Simulation summary

When KClF6 [No. 148] (+0.75% strain applied along the [11-20] axis) is calculated with DFT (PBEsol) (remark: without LO-TO splitting), the maximum zone-center phonon frequency (no LO-TO splitting) is 583 cm-1.
We ran DFT-LDA on InBP2 [R3m] and found that its D(E) averaged from about 0.2 eV below to about 0.2 eV above E_F is 0.063 states/eV per atom.
When Ga2PtRhTi2 [No. 187] (+2.4% biaxial strain parallel to (0001), zero out-of-plane strain) is calculated with r2SCAN meta-GGA, the D(E) averaged from about 0.2 eV below to about 0.2 eV above E_F is 0.557 states/eV per atom, the E_strain is 23.17 meV per atom and the average in-plane stress (tensile positive) is 9.732 GPa.
We ran optB88-vdW on Sn2Al3RuY3 [No. 189] and found that its D(E) averaged from about 0.2 eV below to about 0.2 eV above E_F is 0.385 states/eV per atom.